First-principles data

CHGNet 0.3.0 (machine-learned potential) gives ZnB₂CSi (space group #31) (-1.2% uniaxial strain parallel to [100]) a volume of 13.0 Å³ per atom.